First-principles data

Formula  Space group  Case  Functional  Remark  Work function φ [eV]
Ga3AsSb2 (100)  No. 119  6.3 Å thick layer  DFT-LDA  doubtful  4.8